Relaxed structures from a DFT study of CH3OH adsorbed on Ru(0001) precovered with 1.3 dmbd per nm²

They can include metastable forms and reference structures, such as a clean host or a free molecule. Learned potentials proposed many of the starting structures, and made any amorphous part.

A slab (C13H24ORu100), relaxed in rev-vdW-DF2 with the first 50 atoms held:
138
Lattice="13.5531 0 0 -6.7765 11.7373 0 0 0 25" pbc="T T F"
Ru 0 1.565 6
Ru 2.711 1.565 6
Ru 5.421 1.565 6
Ru 8.132 1.565 6
Ru 10.842 1.565 6
Ru -1.355 3.912 6
Ru 1.355 3.912 6
Ru 4.066 3.912 6
Ru 6.777 3.912 6
Ru 9.487 3.912 6
Ru -2.711 6.26 6
Ru 0 6.26 6
Ru 2.711 6.26 6
Ru 5.421 6.26 6
Ru 8.132 6.26 6
Ru -4.066 8.607 6
Ru -1.355 8.607 6
Ru 1.355 8.607 6
Ru 4.066 8.607 6
Ru 6.776 8.607 6
Ru -5.421 10.955 6
Ru -2.711 10.955 6
Ru 0 10.955 6
Ru 2.711 10.955 6
Ru 5.421 10.955 6
Ru 1.355 0.782 8.138
Ru 4.066 0.782 8.138
Ru 6.777 0.782 8.138
Ru 9.487 0.782 8.138
Ru 12.198 0.782 8.138
Ru 0 3.13 8.138
Ru 2.711 3.13 8.138
Ru 5.421 3.13 8.138
Ru 8.132 3.13 8.138
Ru 10.843 3.13 8.138
Ru -1.355 5.477 8.138
Ru 1.355 5.477 8.138
Ru 4.066 5.477 8.138
Ru 6.777 5.477 8.138
Ru 9.487 5.477 8.138
Ru -2.711 7.825 8.138
Ru 0 7.825 8.138
Ru 2.711 7.825 8.138
Ru 5.421 7.825 8.138
Ru 8.132 7.825 8.138
Ru -4.066 10.172 8.138
Ru -1.355 10.172 8.138
Ru 1.355 10.172 8.138
Ru 4.066 10.172 8.138
Ru 6.777 10.172 8.138
Ru -1.359 3.913 10.234
Ru 2.713 10.964 10.229
Ru 0.004 1.571 10.286
Ru 2.711 1.565 10.274
Ru 5.425 1.563 10.28
Ru 8.123 1.56 10.283
Ru 10.85 1.565 10.283
Ru 1.35 3.914 10.274
Ru 4.066 3.915 10.28
Ru 6.779 3.919 10.268
Ru 9.482 3.918 10.285
Ru -2.705 6.254 10.279
Ru -0.008 6.264 10.278
Ru 2.711 6.259 10.278
Ru 5.417 6.259 10.274
Ru 8.121 6.264 10.251
Ru -4.074 8.607 10.269
Ru -1.35 8.612 10.277
Ru 1.352 8.614 10.281
Ru 4.065 8.612 10.279
Ru 6.776 8.608 10.28
Ru -0.002 10.95 10.273
Ru 5.424 10.95 10.291
Ru -5.426 10.957 10.266
Ru -2.712 10.961 10.268
Ru 1.377 0.78 12.329
Ru 4.032 0.796 12.326
Ru 9.497 0.802 12.326
Ru 0.037 3.144 12.345
Ru 2.71 3.135 12.335
Ru 8.119 3.145 12.327
Ru 10.819 3.115 12.339
Ru 5.406 3.157 12.332
Ru 1.379 5.497 12.336
Ru 4.068 5.483 12.343
Ru 6.751 5.465 12.335
Ru 0.012 7.819 12.332
Ru 2.708 7.794 12.332
Ru 5.416 7.818 12.339
Ru 8.102 7.839 12.345
Ru -2.724 7.867 12.35
Ru 6.791 10.146 12.328
Ru -4.087 10.211 12.329
Ru -1.389 10.16 12.332
Ru 12.237 0.766 12.367
Ru -1.335 5.467 12.446
Ru 9.491 5.497 12.443
Ru 4.071 10.134 12.352
Ru 1.344 10.17 12.419
Ru 6.737 0.817 12.466
C -1.552 4.01 14.095
C -3.853 6.937 14.138
C 2.521 11.081 14.084
H 11.158 3.223 14.226
H 9.516 0.459 14.256
H -3.005 7.712 14.258
C -1.957 5.348 14.511
C 10.107 5.588 14.511
H 3.377 10.521 14.521
C 1.208 10.622 14.537
H 5.68 11.201 14.482
C 7.039 1.275 14.599
H -0.627 3.6 14.553
H 8.796 7.351 14.624
C 0.089 11.592 14.599
O 12.255 0.407 14.709
H -1.557 10.123 14.683
H 8.022 1.711 14.801
H 6.212 1.865 15.004
H 4.76 0.067 15.077
H 0.712 0.927 15.086
C -1.21 11.064 15.169
H 2.029 8.766 15.276
H 8.204 5.037 15.397
H -0.06 5.873 15.426
H 0.262 8.833 15.355
H 9.431 3.753 15.471
C 9.278 4.842 15.536
H -1.291 7.15 15.526
C 1.176 9.432 15.473
C -0.264 0.883 15.599
C -1.135 6.062 15.564
H -0.557 1.889 15.92
H -1.079 10.82 16.241
H 13.351 0.223 16.477
H 1.23 9.769 16.527
H 9.559 5.16 16.559
H -1.426 5.718 16.576

A slab (C13H24ORu100), relaxed in rev-vdW-DF2 with the first 50 atoms held:
138
Lattice="13.5531 0 0 -6.7765 11.7373 0 0 0 25" pbc="T T F"
Ru 0 1.565 6
Ru 2.711 1.565 6
Ru 5.421 1.565 6
Ru 8.132 1.565 6
Ru 10.842 1.565 6
Ru -1.355 3.912 6
Ru 1.355 3.912 6
Ru 4.066 3.912 6
Ru 6.777 3.912 6
Ru 9.487 3.912 6
Ru -2.711 6.26 6
Ru 0 6.26 6
Ru 2.711 6.26 6
Ru 5.421 6.26 6
Ru 8.132 6.26 6
Ru -4.066 8.607 6
Ru -1.355 8.607 6
Ru 1.355 8.607 6
Ru 4.066 8.607 6
Ru 6.776 8.607 6
Ru -5.421 10.955 6
Ru -2.711 10.955 6
Ru 0 10.955 6
Ru 2.711 10.955 6
Ru 5.421 10.955 6
Ru 1.355 0.782 8.138
Ru 4.066 0.782 8.138
Ru 6.777 0.782 8.138
Ru 9.487 0.782 8.138
Ru 12.198 0.782 8.138
Ru 0 3.13 8.138
Ru 2.711 3.13 8.138
Ru 5.421 3.13 8.138
Ru 8.132 3.13 8.138
Ru 10.843 3.13 8.138
Ru -1.355 5.477 8.138
Ru 1.355 5.477 8.138
Ru 4.066 5.477 8.138
Ru 6.777 5.477 8.138
Ru 9.487 5.477 8.138
Ru -2.711 7.825 8.138
Ru 0 7.825 8.138
Ru 2.711 7.825 8.138
Ru 5.421 7.825 8.138
Ru 8.132 7.825 8.138
Ru -4.066 10.172 8.138
Ru -1.355 10.172 8.138
Ru 1.355 10.172 8.138
Ru 4.066 10.172 8.138
Ru 6.777 10.172 8.138
Ru 0 10.954 10.235
Ru -0.004 1.571 10.273
Ru 2.705 1.568 10.252
Ru 5.43 1.558 10.281
Ru 8.127 1.565 10.272
Ru 10.847 1.567 10.279
Ru -1.355 3.915 10.278
Ru 1.349 3.916 10.278
Ru 4.061 3.92 10.273
Ru 6.787 3.914 10.281
Ru 9.49 3.916 10.277
Ru -2.716 6.268 10.276
Ru 0.005 6.261 10.279
Ru 2.711 6.263 10.269
Ru 5.427 6.264 10.259
Ru 8.128 6.266 10.276
Ru -4.066 8.607 10.276
Ru -1.36 8.595 10.268
Ru 1.357 8.611 10.283
Ru 4.078 8.599 10.278
Ru 6.77 8.606 10.266
Ru -5.414 10.97 10.272
Ru -2.711 10.962 10.291
Ru 2.709 10.954 10.283
Ru 5.415 10.96 10.268
Ru 1.337 0.819 12.333
Ru 9.524 0.799 12.338
Ru 12.201 0.785 12.34
Ru 0.002 3.107 12.335
Ru 8.168 3.142 12.334
Ru 10.828 3.112 12.333
Ru 2.687 3.156 12.342
Ru 5.407 3.171 12.343
Ru 6.787 5.443 12.334
Ru 1.385 5.483 12.332
Ru 4.03 5.499 12.319
Ru 9.489 5.455 12.325
Ru -2.675 7.826 12.324
Ru 0.012 7.806 12.327
Ru 2.691 7.83 12.331
Ru -4.067 10.19 12.35
Ru 4.04 10.193 12.326
Ru 6.797 10.229 12.339
Ru 6.804 0.768 12.437
Ru -1.361 5.488 12.381
Ru 5.394 7.829 12.431
Ru 8.133 7.847 12.405
Ru -1.363 10.136 12.353
Ru 1.386 10.165 12.355
Ru 4.076 0.805 12.453
C 4.312 2.248 14.143
C 8.012 9.326 14.125
C -0.174 11.049 14.099
H 5.164 3.022 14.247
H -1.029 10.276 14.235
H 7.129 10.012 14.331
C 6.211 0.659 14.503
C 4.724 0.904 14.519
C 7.85 7.931 14.546
H -4.636 9.824 14.537
H 3.414 2.664 14.637
H 7.036 5.216 14.629
C 6.503 7.364 14.629
C 5.306 8.146 14.604
H 0.736 10.621 14.571
H -1.436 4.331 14.688
O -1.457 5.314 14.657
H 5.355 9.215 14.828
H 4.411 7.662 15.005
H 5.35 5.597 15.118
H -3.628 7.773 15.121
H 0.58 5.463 15.186
C 6.388 5.953 15.16
H 9.057 6.236 15.223
H 2.837 0.376 15.45
H 8.121 1.15 15.405
H 6.948 2.479 15.445
H -0.422 6.936 15.354
C 8.955 7.32 15.381
C 7.054 1.387 15.531
C -0.407 5.848 15.495
H -2.711 10.824 15.524
C 3.912 0.175 15.571
H 6.724 5.927 16.214
H -0.615 5.595 16.545
H 8.769 7.495 16.459
H 4.212 0.511 16.583
H 6.748 1.096 16.554

A slab (C13H24ORu100), relaxed in rev-vdW-DF2 with the first 50 atoms held:
138
Lattice="13.5531 0 0 -6.7765 11.7373 0 0 0 25" pbc="T T F"
Ru 0 1.565 6
Ru 2.711 1.565 6
Ru 5.421 1.565 6
Ru 8.132 1.565 6
Ru 10.842 1.565 6
Ru -1.355 3.912 6
Ru 1.355 3.912 6
Ru 4.066 3.912 6
Ru 6.777 3.912 6
Ru 9.487 3.912 6
Ru -2.711 6.26 6
Ru 0 6.26 6
Ru 2.711 6.26 6
Ru 5.421 6.26 6
Ru 8.132 6.26 6
Ru -4.066 8.607 6
Ru -1.355 8.607 6
Ru 1.355 8.607 6
Ru 4.066 8.607 6
Ru 6.776 8.607 6
Ru -5.421 10.955 6
Ru -2.711 10.955 6
Ru 0 10.955 6
Ru 2.711 10.955 6
Ru 5.421 10.955 6
Ru 1.355 0.782 8.138
Ru 4.066 0.782 8.138
Ru 6.777 0.782 8.138
Ru 9.487 0.782 8.138
Ru 12.198 0.782 8.138
Ru 0 3.13 8.138
Ru 2.711 3.13 8.138
Ru 5.421 3.13 8.138
Ru 8.132 3.13 8.138
Ru 10.843 3.13 8.138
Ru -1.355 5.477 8.138
Ru 1.355 5.477 8.138
Ru 4.066 5.477 8.138
Ru 6.777 5.477 8.138
Ru 9.487 5.477 8.138
Ru -2.711 7.825 8.138
Ru 0 7.825 8.138
Ru 2.711 7.825 8.138
Ru 5.421 7.825 8.138
Ru 8.132 7.825 8.138
Ru -4.066 10.172 8.138
Ru -1.355 10.172 8.138
Ru 1.355 10.172 8.138
Ru 4.066 10.172 8.138
Ru 6.777 10.172 8.138
Ru -1.357 3.912 10.234
Ru 0.004 1.569 10.287
Ru 2.714 1.565 10.28
Ru 5.434 1.564 10.278
Ru 8.132 1.563 10.27
Ru 10.844 1.554 10.294
Ru 1.353 3.914 10.277
Ru 4.068 3.913 10.276
Ru 6.781 3.916 10.267
Ru 9.483 3.919 10.28
Ru -2.7 6.252 10.278
Ru -0.004 6.259 10.284
Ru 2.713 6.256 10.277
Ru 5.42 6.257 10.271
Ru 8.123 6.265 10.251
Ru -4.075 8.611 10.268
Ru -1.353 8.606 10.269
Ru 1.356 8.606 10.276
Ru 4.062 8.613 10.269
Ru 6.775 8.607 10.282
Ru 5.424 10.95 10.287
Ru -5.421 10.956 10.268
Ru -2.717 10.96 10.263
Ru -0.003 10.965 10.272
Ru 2.706 10.958 10.268
Ru 1.38 0.78 12.33
Ru 4.041 0.799 12.328
Ru 9.505 0.791 12.333
Ru 0.04 3.143 12.346
Ru 2.714 3.131 12.336
Ru 10.818 3.116 12.336
Ru 5.417 3.151 12.333
Ru 8.105 3.164 12.325
Ru 1.39 5.487 12.339
Ru 4.07 5.478 12.342
Ru 6.756 5.461 12.335
Ru 0.016 7.814 12.345
Ru 2.746 7.798 12.332
Ru 5.409 7.825 12.339
Ru 8.106 7.841 12.345
Ru -2.748 7.851 12.342
Ru -1.393 10.145 12.335
Ru 4.082 10.139 12.328
Ru 6.788 10.141 12.332
Ru -4.08 10.212 12.333
Ru 12.223 0.748 12.372
Ru 6.76 0.81 12.438
Ru -1.331 5.465 12.445
Ru 9.492 5.485 12.446
Ru 1.342 10.162 12.407
C -1.558 4.006 14.088
C -3.839 6.949 14.129
C -0.004 9.534 14.112
H 11.139 3.23 14.217
H -2.988 7.725 14.247
H -1.053 9.938 14.306
C -1.947 5.349 14.511
C 10.119 5.602 14.514
H 0.038 8.503 14.526
C 1.096 10.397 14.546
H 5.404 11.228 14.527
C 7.658 0.111 14.612
C 6.373 0.732 14.606
H 9.776 0.773 14.573
H -0.644 3.58 14.554
H 8.814 7.369 14.62
O 12.233 0.463 14.716
H 5.479 0.141 14.823
H 0.76 0.32 15.041
H 6.326 1.749 15.005
C 8.813 0.942 15.114
H 8.571 2.01 15.069
H 2.285 8.712 15.192
H 3.14 10.258 15.304
H 8.223 5.027 15.408
H -0.05 5.873 15.43
C 2.158 9.78 15.43
C -0.152 0.699 15.535
H 9.515 3.817 15.596
C 9.302 4.895 15.576
C -1.127 6.031 15.588
H -1.316 7.115 15.615
H -0.064 1.783 15.667
H 9.042 0.679 16.165
H 13.267 0.213 16.513
H 1.868 9.867 16.495
H 9.549 5.301 16.576
H -1.395 5.627 16.584

A slab (C13H24ORu100), relaxed in rev-vdW-DF2 with the first 50 atoms held:
138
Lattice="13.5531 0 0 -6.7765 11.7373 0 0 0 25" pbc="T T F"
Ru 0 1.565 6
Ru 2.711 1.565 6
Ru 5.421 1.565 6
Ru 8.132 1.565 6
Ru 10.842 1.565 6
Ru -1.355 3.912 6
Ru 1.355 3.912 6
Ru 4.066 3.912 6
Ru 6.777 3.912 6
Ru 9.487 3.912 6
Ru -2.711 6.26 6
Ru 0 6.26 6
Ru 2.711 6.26 6
Ru 5.421 6.26 6
Ru 8.132 6.26 6
Ru -4.066 8.607 6
Ru -1.355 8.607 6
Ru 1.355 8.607 6
Ru 4.066 8.607 6
Ru 6.776 8.607 6
Ru -5.421 10.955 6
Ru -2.711 10.955 6
Ru 0 10.955 6
Ru 2.711 10.955 6
Ru 5.421 10.955 6
Ru 1.355 0.782 8.138
Ru 4.066 0.782 8.138
Ru 6.777 0.782 8.138
Ru 9.487 0.782 8.138
Ru 12.198 0.782 8.138
Ru 0 3.13 8.138
Ru 2.711 3.13 8.138
Ru 5.421 3.13 8.138
Ru 8.132 3.13 8.138
Ru 10.843 3.13 8.138
Ru -1.355 5.477 8.138
Ru 1.355 5.477 8.138
Ru 4.066 5.477 8.138
Ru 6.777 5.477 8.138
Ru 9.487 5.477 8.138
Ru -2.711 7.825 8.138
Ru 0 7.825 8.138
Ru 2.711 7.825 8.138
Ru 5.421 7.825 8.138
Ru 8.132 7.825 8.138
Ru -4.066 10.172 8.138
Ru -1.355 10.172 8.138
Ru 1.355 10.172 8.138
Ru 4.066 10.172 8.138
Ru 6.777 10.172 8.138
Ru 8.13 6.257 10.247
Ru -5.421 10.955 10.235
Ru 0.006 1.565 10.282
Ru 2.709 1.56 10.283
Ru 5.432 1.556 10.286
Ru 8.126 1.563 10.267
Ru 10.841 1.567 10.275
Ru -1.351 3.91 10.275
Ru 1.356 3.913 10.276
Ru 4.064 3.912 10.273
Ru 6.769 3.918 10.273
Ru 9.489 3.919 10.284
Ru -2.706 6.255 10.274
Ru 0.002 6.259 10.274
Ru 2.712 6.259 10.277
Ru 5.432 6.263 10.276
Ru -4.069 8.621 10.277
Ru -1.346 8.616 10.27
Ru 1.356 8.596 10.282
Ru 4.068 8.609 10.279
Ru 6.784 8.605 10.279
Ru -2.712 10.949 10.264
Ru 0.003 10.955 10.274
Ru 2.709 10.956 10.272
Ru 5.402 10.961 10.263
Ru 4.068 0.795 12.328
Ru 12.212 0.792 12.323
Ru 0.003 3.107 12.331
Ru 2.722 3.111 12.327
Ru 5.391 3.154 12.332
Ru 8.142 3.18 12.342
Ru -1.344 5.446 12.325
Ru 4.105 5.482 12.331
Ru 6.747 5.47 12.335
Ru 9.497 5.49 12.339
Ru -0.01 7.83 12.325
Ru 2.746 7.832 12.333
Ru 5.404 7.817 12.339
Ru 1.355 10.121 12.345
Ru -1.358 10.156 12.323
Ru 4.084 10.151 12.328
Ru 6.738 10.181 12.345
Ru 1.36 0.804 12.356
Ru 6.746 0.786 12.421
Ru 9.494 0.792 12.405
Ru 10.867 3.158 12.361
Ru 1.353 5.474 12.38
Ru -2.662 7.804 12.351
Ru 8.16 7.82 12.439
Ru -4.066 10.203 12.459
C 9.38 2.286 14.121
C -4.034 7.274 14.133
C -5.454 10.719 14.117
H 7.002 10.361 14.232
H 8.49 2.963 14.33
H -2.943 7.63 14.262
C 9.23 0.89 14.544
H 10.283 2.792 14.532
C 8.541 8.29 14.508
C -4.487 9.703 14.516
C 7.89 0.307 14.62
C 6.683 1.074 14.598
H 9.431 6.282 14.619
H 1.655 9.894 14.576
H -5.379 11.714 14.602
O 1.55 5.46 14.65
H 2.406 5.942 14.687
H 6.719 2.142 14.833
H 5.797 0.576 15.004
H 11.301 0.761 15.137
H -0.021 10.263 15.105
C 1.014 10.626 15.13
H 0.426 7.17 15.16
H 3.673 10.945 15.223
C 10.336 0.291 15.386
H -0.359 5.573 15.371
H 7.145 6.888 15.395
H 6.591 8.572 15.438
C 0.581 6.127 15.487
C 7.479 7.928 15.526
H -2.544 9.436 15.462
H -3.142 11.112 15.463
C -3.448 10.059 15.559
H 1.378 10.58 16.174
H 10.138 0.458 16.463
H 0.917 6.092 16.535
H 7.881 8.039 16.552
H -3.857 9.908 16.577
